Au3CsSe2 (No. 164), fixed CsAu3S2 cell by PBEsol => compression modulus 17 GPa
WO2 (P42/mnm), on the lattice of SnO2 by MS2 => DOS near E_F (about ±0.2 eV) 0.852 states/eV per atom